[RPBE + dilute-defect thermodynamics] Pd2Si [P-62m, #189], Pd-rich by 0.2 at.% (remark: the same calculation in r2SCAN missed its lab check on diffusion in compounds; a lower path may exist; may depend on the cell's size; the crystal distorts easily, so it may depend on the cell): effective activation energy at 300 °C of diffusion by the divacancy, formation plus migration (along c) = 1.95 eV
[PBEsol + dilute-defect thermodynamics] Al3Ti [I4/mmm], 0.2 at.% excess Al, D022 structure (remark: the same calculation in r2SCAN missed its lab check on diffusion in compounds; a lower path may exist): effective activation energy at 300 °C of diffusion by the divacancy, formation plus migration (along c) = 4.97 eV
[r²SCAN + dilute-defect thermodynamics] NiAl [Pm-3m], 0.2 at.% excess Al (remark: this method missed its lab check on diffusion in compounds; a lower path may exist): effective activation energy at 300 °C of diffusion by the divacancy, formation plus migration = 3.44 eV, effective activation energy at 300 °C of diffusion by the Al interstitial, formation plus migration = 5.34 eV
[RPBE + dilute-defect thermodynamics] Mo5Si3 [I4/mcm, #140], Mo-rich by 0.2 at.% (remark: the same calculation in r2SCAN missed its lab check on diffusion in compounds; a lower path may exist): effective activation energy at 300 °C of diffusion by the divacancy, formation plus migration (along c) = 3.93 eV
[PBEsol + dilute-defect thermodynamics] RuAl [Pm-3m], 0.2 at.% excess Al (remark: the same calculation in r2SCAN missed its lab check on diffusion in compounds; a lower path may exist; uses lower magnetic states in which it wasn't relaxed): effective activation energy at 300 °C of diffusion by the divacancy, formation plus migration = 6.14 eV, effective activation energy at 300 °C of diffusion by the Al interstitial, formation plus migration = 5.25 eV
[PBEsol + dilute-defect thermodynamics] TiSi2 [Fddd, #70], 0.2 at% Si above stoichiometry, a = short axis, b = intermediate axis, c = long axis (remark: the same calculation in r2SCAN missed its lab check on diffusion in compounds; a lower path may exist): effective activation energy at 300 °C of diffusion by the divacancy, formation plus migration (along b) = 5.25 eV
[PBEsol + dilute-defect thermodynamics] Al5Mo [R-3c, #167], Mo-rich by 0.2 at.% (remark: the same calculation in r2SCAN missed its lab check on diffusion in compounds; a lower path may exist): effective activation energy at 300 °C of diffusion by the divacancy, formation plus migration (in the basal plane) = 7.10 eV, effective activation energy at 300 °C of diffusion by the Mo interstitial, formation plus migration (in the basal plane) = 5.09 eV
[RPBE + dilute-defect thermodynamics] ZrAl [Cmcm], 0.2 at.% excess Al (remark: the same calculation in r2SCAN missed its lab check on diffusion in compounds; a lower path may exist): effective activation energy at 300 °C of diffusion by the divacancy, formation plus migration (along c) = 5.02 eV
[RPBE + dilute-defect thermodynamics] CoSi [P2_13, #198], Co-rich by 0.2 at.% (remark: the same calculation in r2SCAN missed its lab check on diffusion in compounds; a lower path may exist): effective activation energy at 300 °C of diffusion by the divacancy, formation plus migration = 3.71 eV